First-principles data

Within DFT-r2SCAN, lead telluride (010) in P6$_3$/mmc (15.5 Å thick film) is found to have an E$_{surf}$ of 0.29 J/m2.